Computed values

Q: What does rev-vdW-DF2 give for MoO(OH)Cl₂(ads) → MoOCl₂(ads) + OH(ads) on Mo(321) (remark: this method puts whole depositions too far uphill)?
A: The ΔE of reaction with adsorbates at infinite separation is -0.46 eV.

Q: What does r²SCAN on r²SCAN+rVV10 geometries give for an O atom (bonded to 2 O, and to Al of the surface) of intact adsorbed O3 on pristine aluminum (111) substrate (coverage 0.91 per nm²) (remark: at best metastable, as a reacted form is lower)?
A: The ground-state partial charge on O from Bader analysis is -0.32 e, the final-state partial charge on O from Bader analysis, including the charge of the core hole is -0.25 e and the ΔN_Bader of the adsorbate (core-hole state minus ground state, overestimates charge transfer) is 0.91.

Q: What does r²SCAN+rVV10 give for the reaction Ru(dmbd)(CO)3 → Ru(dmbd)(CO)2* + CO (Ru(dmbd)(CO)3 = tricarbonyl(2,3-dimethylbutadiene)ruthenium) on amorphous Al₂O₃ surface with an OH density of 7.2 nm⁻² (1.11 nm² cell) (remark: one patch of a glass that a learned potential made; the slab has a lower form)?
A: The Ru–O separation at the saddle point for the bond that forms is 2.77 Å, the dTS(Ru–C) of the bond cleaved in the reaction is 2.76 Å, the lower bound on the imaginary frequency along the reaction coordinate at the transition state is 139 cm⁻¹ and the zero-point energy correction to the transition-state energy relative to the separated reactants is -0.01 eV.

Task: estimate the r²SCAN+rVV10 on rescaled PBEsol geometries result for the solute element Mn at the (111)-oriented free surface of copper (Fm3̄m, no. 225) (unreconstructed, with the B step (close-packed, with a triangular microfacet), on the vicinal (332) surface with terraces 11.7 Å wide, one Mn per 7.6 Å of step, with Mn in place of a top-layer Cu atom in the terrace's middle).
Answer: Mn magnetic moment 4.1 Bohr magnetons

Q: What does r²SCAN give for a Ga atom (bonded to 5 O; 3.99 Å from the defect) at interstitial H (charge +1; as a hydroxyl; nearest metals Ga at 2.4 Å, In at 2.6 Å, Zn at 3.2 Å, Zn at 3.4 Å and Ga at 3.8 Å) in reduced-density amorphous InGaZnO₄ (ρ = 5.24 g cm⁻³) (remark: such values missed their lab check; a learned potential made the glass; the structure isn't a minimum in HSE06)?
A: The quadrupole interaction constant C_Q of the ⁷¹Ga nucleus is -26.9 MHz and the asymmetry parameter η of the electric field gradient tensor is 0.31.

Task: estimate the RPBE result for diffusion of the Al vacancy along the Σ5 (310)[001] symmetric tilt grain boundary in CsCl-type RhAl (remark: not checked against measurements).
Answer: migration activation energy Ea,m parallel to [001] 0.95 eV, migration activation energy Ea,m parallel to [13̄0] 2.86 eV, migration barrier along the easiest direction, referenced to bulk -1.00 eV and migration barrier in the easiest direction minus the bulk's, plus the segregation energy -1.15 eV

Task: estimate the transition-state theory on r²SCAN+rVV10 result for the reaction Ru(tmm)(CO)3 → Ru(tmm)(CO)2* + CO (Ru(tmm)(CO)3 = tricarbonyl(trimethylenemethane)ruthenium) at a full inhibitor layer of benzoic acid (bound by PhCOOH + OH* → C7H5O2* + H2O; 0.7 per nm²) on methylated amorphous SiO₂ with 2.8 × 10¹⁴ Si-CH₃/cm² and 1.4 × 10¹⁴ OH/cm² (SiOCH model) (1.45 nm² cell, gas at 10 Pa) (remark: not checked against measurements; one patch of a glass that a learned potential made; the slab may have a lower form; with estimated vibrations).
Answer: Arrhenius activation energy at 250 °C, relative to the adsorbed state 1.68 eV, log10 of the first-order pre-exponential factor for reaction of the adsorbed species in s⁻¹ at 250 °C 13.1, log10 of the surface reaction rate constant relative to the adsorbed state, k in s⁻¹, T = 250 °C -3.1, log10 of the back-reaction rate constant in s⁻¹ at 250 °C 9.3, Arrhenius activation energy for product desorption into the gas phase at 250 °C 0.29 eV and log10(A_des / s⁻¹) for the gaseous product at 250 °C 14.0

Q: What does r²SCAN+rVV10 give for a 5-atom Au cluster on TiN(111) terminated by a complete O layer at the positions of the next N layer (lowest form found, unreacted with the surface) (remark: this method missed its lab check; a larger cell may hold a lower, longer shape; rests on an intact structure that is metastable against reacting with the surface; an idealized termination)?
A: The Eb = [n E_adatom/slab − E_cluster/slab − (n − 1) E_slab]/n is 1.72 eV, the binding energy of one atom to the rest of the adsorbed cluster, relative to an isolated adatom (positive if bound) is 2.44 eV and the E_3 + E_2 − EN (adsorbed clusters, N the total number of atoms) is 1.86 eV.

Task: estimate the r²SCAN-D4//ωB97X-D3(BJ) result for the gas-phase dissociative electron attachment e⁻ + borazine → H5B3N3 (SMILES [B]1NBNBN1) + H⁻ (remark: not checked against measurements).
Answer: Eth (thermochemical, 0 K) 3.69 eV

Q: What does ωB97M-V//r²SCAN+rVV10 give for the etch step *Hf + *OH + HF(g) + NH3(g) → *Hf-F + H2O(g) + NH3(g) (HF turning OH into H2O, with NH3 as the proton's relay) on hydroxylated monoclinic HfO2(-111), with 2.3 terminal OH, 2.3 bridging OH and 2.3 H2O per nm² (1.31 nm² cell) (remark: not checked against measurements; a higher saddle may lie on the way; the saddle covers only a later part of the step)?
A: The barrier height measured from the initial state of the reaction path is 0.10 eV and the energy of the transition state relative to the isolated reactants is -1.91 eV.

Q: What does detailed balance with unit sticking on rev-vdW-DF2 give for Hhfac adsorbed on Ru(0001) (Hhfac: hexafluoroacetylacetone (enol)) (remark: this method missed its lab check on binding energies)?
A: The desorption rate constant at 200 °C, log10(k/s⁻¹) is -4.7, the desorption rate constant at 300 °C, log10(k/s⁻¹) is -0.5 and the desorption rate constant at 400 °C, log10(k/s⁻¹) is 2.4.

Task: estimate the PBE0-D3(BJ)//ωB97X-D3(BJ) result for the gas-phase dissociative electron attachment e⁻ + Ta(vinyl)Cl4 → TaCl4⁻ + C2H3 (remark: not checked against measurements; a ground state's spin is unsure).
Answer: Eth (thermochemical, 0 K) 0.90 eV

Task: estimate the LDA result for Y-substituted polar orthorhombic Hf₀.₅Zr₀.₅O₂ with Y on 6.25% of cation sites and 1.56% of the O sites vacant to compensate it ((001) film at -1% biaxial strain, one quasi-random Hf15Zr15Y2O63 cell, uniform polarization reversal with the polar and spacer layers swapping roles) (remark: the same calculation in r2SCAN+rVV10 missed its lab check; real films switch at far lower fields).
Answer: intrinsic coercive field for forward switching, from the steepest slope of the energy path 9.5 MV/cm and backward-switching intrinsic Ec, from the steepest gradient of the energy–polarization path 7.0 MV/cm

Q: What does GGA-PBEsol give for Co-substituted polar orthorhombic Hf₀.₅Zr₀.₅O₂ with Co on 6.25% of cation sites and 3.12% of the O sites vacant to compensate it (stress-free, one quasi-random Hf15Zr15Co2O62 cell, single domain, axis 1 the long one and 3 along the polarization as counted from fluorite) (remark: not checked against measurements; the gap is narrow, which makes responses unsure)?
A: The piezoelectric coefficient d33 is -1.3 pm/V, the piezoelectric coefficient d31 is -0.8 pm/V, the piezoelectric coefficient d32 is -2.6 pm/V, the piezoelectric coefficient d15 is 0.2 pm/V, the piezoelectric coefficient d24 is 9.4 pm/V and the piezoelectric strain coefficient d33,f of a laterally clamped film, along c is -2.44 pm/V.

Task: estimate the PBEsol ΔSCF on r²SCAN+rVV10 geometries result for a surface Zr atom (bonded to 6 O, and to O of the adsorbate; 1.6 Å below the adsorbate-free surface's top heavy atom) beside intact adsorbed Mo(CO)6 on monoclinic ZrO₂(1̄11) hydroxylated to 4.5 bridged OH groups/nm² (coverage 0.75 per nm²) (remark: its lab check passed, but had no case like this; less sure for a transition metal in a compound).
Answer: Zr 3d5/2 binding energy shift relative to the substrate peak -0.18 eV

Task: estimate the optB88-vdW//rev-vdW-DF2 result for AlF* + H* -> Al* + HF* on IrAl(110) (Al/Ir termination) (remark: this method puts whole depositions too far uphill).
Answer: ΔE of reaction with adsorbates at infinite separation 2.62 eV

Task: estimate the LAK on r²SCAN geometries result for an O atom (bonded to 1 In, 1 Ga and 2 Zn; 3.83 Å from the defect) at interstitial H (charge -1; as a hydroxyl; nearest metals Zn at 2.3 Å, Zn at 2.4 Å, Ga at 2.5 Å, In at 2.7 Å and In at 3.0 Å) in amorphous indium gallium zinc oxide with an atomic ratio of In:Ga:Zn = 1:2:1 (remark: such values missed their lab check; a learned potential made the glass; metals trap two of the electrons, and in HSE06 such forms are almost never as stable as charge +1).
Answer: NQCC C_Q for ¹⁷O 3.39 MHz

Task: estimate the r²SCAN+rVV10 result for a shorted capacitor of polar (Pca21) Hf0.5Zr0.5O2 (001) between Ti-ended TiN(111) electrodes (8 cation planes thick, ordered alloy, rock-salt TiN strained to fit the film, abrupt single-domain model, polarization counted from cubic fluorite, with 1/6 O added for each outermost cation at its top interface, polarized toward the top interface, at the interface that the polarization points away from) (remark: not checked against measurements).
Answer: number of contacts from film O to electrode Ti, normalized by interface area 22.7 per nm², minimum distance between O in the film and Ti in the electrode 2.07 Å, mean separation of film O and electrode Ti atoms in contact across the interface 2.16 Å, number of contacts from film Zr to electrode Ti, normalized by interface area 12.6 per nm², minimum distance between Zr in the film and Ti in the electrode 2.90 Å and mean separation of film Zr and electrode Ti atoms in contact across the interface 3.41 Å

Task: estimate the harmonic transition-state theory on rev-vdW-DF2 result for the reaction Al(acac)I2* → AlI2* + acac* on Al-terminated θ-CuAl2(001) (acac: acetylacetonate) (remark: this method missed its lab check on barriers; DFT didn't follow the whole path).
Answer: log₁₀ of the surface reaction probability per collision from the gas phase at 300 °C 0.0

Q: What does one-shot HSE06 on r²SCAN+rVV10 orbitals and geometries give for C2/m β-Ga₂O₃ as a free-standing (2̄01) film of 6 cation layers (indexed on a 12.2 × 3.0 × 5.8 Å cell, 2×1 cell, with 6 H2O taken up on each face per 45 Å² cell) (remark: not checked against measurements)?
A: The energy relative to the bulk β (C2/m) phase and free H2O at 0 K is -235.0 meV per cation.

Task: estimate the HSE06 on r²SCAN geometries result for an O atom (bonded to 3 In and 1 Ga; 3.83 Å from the defect) at an O vacancy (charge 0; the missing O was bonded to 2 In and 2 Zn; nearest metals In at 1.4 Å, Zn at 2.2 Å, Zn at 2.6 Å, Zn at 2.6 Å and In at 2.7 Å) in amorphous indium gallium zinc oxide with an atomic ratio of In:Ga:Zn = 5:1:6 (remark: such values missed their lab check; a learned potential made the glass; the sign means little, as η is near 1).
Answer: NQCC C_Q for ¹⁷O -1.78 MHz

Task: estimate the ωB97M-V//ωB97X-D3(BJ) result for fragmentation of a free TiO molecule into the Ti⁻ anion and atomic oxygen upon electron capture (remark: not checked against measurements; unsure, as CCSD(T) disagrees).
Answer: Eth (thermochemical, 0 K) 6.45 eV

Task: estimate the LAK on r²SCAN geometries result for an In atom (with a share of the trapped electrons; neighbours O at 2.27, 2.28, 2.51 and 2.64 Å; nearest metal In at 2.96 Å; 1.62 Å from the defect) at an O vacancy (charge 0; the missing O was bonded to 2 In and 1 Zn; nearest metals In at 1.6 Å, In at 2.3 Å, Ga at 2.8 Å, Zn at 2.9 Å and Ga at 3.4 Å) in amorphous indium gallium zinc oxide with an atomic ratio of In:Ga:Zn = 3:2:1 (remark: such values missed their lab check, which had only other elements; a learned potential made the glass).
Answer: indium-115 quadrupolar coupling C_Q 237 MHz and asymmetry parameter η of the electric field gradient tensor 0.49

Task: estimate the harmonic transition-state theory on rev-vdW-DF2 result for the reaction SiO* → O* + Si* on Ni/Si-terminated NiSi(111) (remark: this method missed its lab check on barriers).
Answer: log10 k_fwd (s⁻¹) at 200 °C 2.2, log10 k_fwd (s⁻¹) at 300 °C 4.2, log10 k_fwd (s⁻¹) at 400 °C 5.6, log10 of the reverse reaction rate per site in s⁻¹ at unit coverages and 300 °C 2.4 and log₁₀ of the surface reaction probability per collision from the gas phase at 300 °C 0.0

Task: estimate the r²SCAN (VASP) result for Bi_Si at the (111) intrinsic stacking fault in silicon (Fd3̄m, no. 227) (charge +1) (remark: not checked against measurements).
Answer: E_seg at the site nearest the fault plane, negative for binding -0.069 eV

Q: What does ωB97M-V//ωB97X-D3(BJ) (ωB97X-V for some structures) give for the ligand-exchange pathway from MoOCl₄ + AlH₃ to MoH(O)Cl₃ + AlH₂Cl in the gas phase (remark: not checked against measurements)?
A: The TS enthalpy at 298 K relative to separated reactants (singlet pathway, step 2 of 2) is -94.1 kJ/mol.

Q: What does one-shot HSE06 on r²SCAN+rVV10 orbitals and geometries give for a free-standing (011) film of 4 cation layers cut from polar orthorhombic (Pca21) Hf0.5Zr0.5O2 (polar axis c, Hf and Zr in alternate planes, 1×2 cell, with 1 × (O²⁻ added on the positive face and O²⁻ taken off on the negative face) per 75 Å² cell, faces named by its polarization as cut) (remark: not checked against measurements; the film left that phase as it relaxed, and what it became depends on the search; the k-mesh can miss a band edge)?
A: The ionization energy I at the face with positive polarization charge is 7.36 eV, the ionization energy (IE) at the face with negative polarization charge is 6.62 eV, the electron affinity of the positive polar surface is 2.32 eV, the electron affinity χ of the negatively poled surface is 1.58 eV and the theoretical E_gap (counting any surface states) is 5.04 eV.

Task: estimate the r²SCAN + transition-state theory with a kT/h prefactor result for an N(Si)2(Ga) dangling-bond defect near the interfaces of Si₃N₄ with the polar faces of Al₀.₂₅Ga₀.₇₅N (1.5 Å into the amorphous Si3N4 from interface 1, the metal face, (0001), of Al0.25Ga0.75N against Si3N4, total charge 0, reaction: N• + H2 → N-H + H) (remark: one path at one site in one model; the released atom ends up bonded, not free; more than one step, with one saddle converged; not checked against measurements).
Answer: log10 of the reverse-reaction rate per second with zero-point vibrational energy correction, 125 °C -13.1 and log10 of the reverse-reaction rate per second with zero-point vibrational energy correction, 400 °C -2.2

Task: estimate the PBE0-D3(BJ)//ωB97X-D3(BJ) result for the gas-phase dissociative ionization e⁻ + SiMe2(CF3) → SiMe(CF3) + CH3⁺ + 2 e⁻ (remark: not checked against measurements).
Answer: Eth (thermochemical, 0 K) 12.85 eV

Task: estimate the DLPNO-CCSD(T)/CBS//B3LYP-D4 plus ωB97M-V/SMD solvation result for the aqueous SiH₂(SiH₃)–Br + H2O reaction (Si–Br cleavage, cluster model of Si following a halogen etch) (3 further explicit waters, in pure water, associative path) (remark: this method missed its lab check; no saddle was found, so a constrained structure stands in for it).
Answer: Gibbs energy of activation Δ‡G for TS1 measured from the isolated reactants (formation of the Si-O bond, 25 °C) 26.9 kJ/mol

Task: estimate the r²SCAN+rVV10 result for a shorted capacitor of wurtzite AlN (0001) between NbO2-ended SrNbO3(001) electrodes (8 cation planes thick, cubic perovskite SrNbO3 strained to fit the film, abrupt single-domain model) (remark: not checked against measurements; the electrode is strained by up to 5.7%; an electrode reconstructed).
Answer: bulk-normalized out-of-plane polarization at the film's midplane 99 %

Q: What does r²SCAN on HSE06 geometries give for a Si–N defect pair (Si_In–N_O) in c-indium sesquioxide (charge +1, spin 1/2, on the In site with 6 O at a mean 2.19 Å, about C1 symmetry, nucleus: In with 1 N at 2.12 Å and 4 O at 2.17 to 2.22 Å, 2.12 Å from the atom with the most spin) (remark: this charge is never the stable one)?
A: The Voronoi spin population of the atom is -0.006 electrons.